Calculated properties

## acetylacetonate adsorbates on iridium (100), 1.19 nm² cell, acac: acetylacetonate
RPBE//rev-vdW-DF2 results
remark: not checked against measurements; at best metastable in rev-vdW-DF2; lies above a mixture of thinner and denser layers in rev-vdW-DF2
mean formation energy per adsorbate (4.2 per nm², against CH4(g), H2O(g) and H2(g)): 7.35 eV

## amorphous phase of Hf2Si2O5N2, reaction Si-O + HBr → Si-Br + H-O of one molecule with one Si-O bond, initial state with the molecule adjacent, one site selected for a low TS, site geometry: d(Si–O) = 1.61 Å, ∠Si–O–Si = 176°, neighbors: 3 O + 1 N (attacked Si), 2 Si (leaving O)
r2SCAN+rVV10 results
remark: a learned potential made the glass; other bonds change too
distance from the attacked Si to the leaving O: 1.62 Å
distance from the attacked Si to the molecule's Br: 3.57 Å
distance from the molecule's Br to the transferred H: 1.45 Å
distance from the leaving O to the transferred H: 2.48 Å

## MgO (magnesium oxide) in Fm-3m, no. 225, scandium–gallium defect pair (Sc_Mg–Ga_Mg), lowest-energy configuration for each charge state
DD-r2SCAN results
remark: not checked against measurements
transition level above valence band (0/-1): 7.65 eV
pressure coefficient of the transition level's height above the valence band (0/-1): 28 meV/GPa
pressure coefficient of the transition level's depth below the conduction band (0/-1): 37 meV/GPa

## an extra W atom in amorphous LaAlO3, charge +2, mean over cells' lowest sites
r2SCAN results
remark: this method missed its lab check; a learned potential made the glass
distance from W to its nearest atom: 1.92 Å

## o-hafnia in Pca21, no. 29, substitutional tungsten impurity at the hafnium site (W_Hf), charge 0, spin 1, about C1 symmetry, nucleus: W with 7 O at 2.04 to 2.25 Å, part of the defect and with the most spin
DD-PBE0 on HSE06 geometries results
remark: the electron may be partly the host's own
net spin on the atom (in its Voronoi cell): 1.518 electrons

## NO adsorption on chlorinated rutile-phase TiO2(110) (2.6 Cl_t and 2.6 Cl_br per nm²), coverage 0.87 × 10¹⁴ cm⁻², molecular state
rev-vdW-DF2//r2SCAN+rVV10 results
remark: not checked against measurements; depends on the slab's thickness
adsorption energy (negative if bound): -0.50 eV

## As on the Si site at the tetragonal MoSi2(110)/N-terminated wurtzite AlN(000-1) coincidence interface, area per solute 0.71 nm², supercell with 4:9 surface cells, rotation angle 0.1°, in-plane strains in AlN of -2.8% and -3.1%
PBEsol results
remark: the same calculation in r2SCAN missed its lab check; an idealized interface, with no sites tried inside the AlN; the conductor would break within itself first; the fracture surfaces are metastable; includes a transfer of charge that parted faces wouldn't have
Rice-Wang change in the work of separation per solute atom (negative if embrittling) (solute on the AlN fracture surface): -3.62 eV

## F-43m InSb containing 9.0×10²⁰ cm⁻³ of Si_In defects (6.25% of In sites), regular array of uncharged dopant atoms, r2SCAN+rVV10-optimized cell of the undoped host, spin-orbit effects omitted
LAK on r2SCAN geometries results
remark: not checked against measurements
number of free electrons per dopant: 1

## wurtzite AlN in P63mc, Sr on Al's site, net spin 1 μB at charge 0 and 0 μB at charge -1
HISS results
remark: such values missed their lab check
relaxation energy (charge 0, from the geometry of charge -1): 0.92 eV
Huang Rhys factor (charge 0, from the geometry of charge -1): 21
effective phonon energy (charge 0, along the 0/-1 configuration coordinate): 37 meV
relaxation energy (charge -1, from the geometry of charge 0): 0.95 eV
Huang Rhys factor (charge -1, from the geometry of charge 0): 21
effective phonon energy (charge -1, along the 0/-1 configuration coordinate): 39 meV

## GaN(0001) with NH2 (θ = 0.75) and NH3 (θ = 0.25) coadsorbed on separate surface Ga atoms, etch step *Ga + *NH2 + HF(g) + H2O(g) → *Ga-F + H2O(g) + NH3(g) (HF turning NH2 into NH3, with H2O as the proton's relay), surface unit cell of 1.05 nm²
ωB97M-V//r2SCAN+rVV10 results
remark: not checked against measurements; includes a rearrangement after desorption; the polar slab has an unscreened field
desorption energy of both gaseous products: -1.13 eV

## short-circuited Ru(0001)/Pca2_1-ZrO2(111)/Ru(0001) heterostructure, 6 cation planes thick, hcp Ru strained to fit the film, abrupt single-domain model, polarization counted from cubic fluorite, with 1 O removed for each outermost cation at its top interface, polarized away from the top interface, at the interface that the polarization points toward
r2SCAN+rVV10 results
remark: not checked against measurements
areal density of contacts from the film's O to the electrode's Ru: 6.6 per nm²
shortest length of contacts from the film's O to the electrode's Ru: 2.03 Å
mean length of contacts from the film's O to the electrode's Ru: 2.08 Å
areal density of contacts from the film's Zr to the electrode's Ru: 30.6 per nm²
shortest length of contacts from the film's Zr to the electrode's Ru: 2.95 Å
mean length of contacts from the film's Zr to the electrode's Ru: 3.34 Å

## acidic hydrolytic cleavage of the Hf-O bond joining HfF3 and OSi(OH)3 by H3O⁺ in aqueous solution, as a cluster model of hafnium silicate, hydrolysis reaction, 3 additional explicit waters, etchant concentration 1 mol/L
PBE0-D3(BJ)/SMD//B3LYP-D4 results
remark: this method missed its lab check; includes the metal's uptake of water; the metal may hold too few waters; forms with a further bridge, which can be much lower, were left out
Gibbs energy of the transition state relative to the separated reactants (Hf-O breaks, 25 °C): -13.3 kJ/mol